Formula & Symmetry & Method & E$_{f}$ [eV atom⁻¹] \\
\hline
Ti$_{2}$NbN$_{3}$ & Cmmm, No. 65 & GGA-PBEsol & -1.71 \\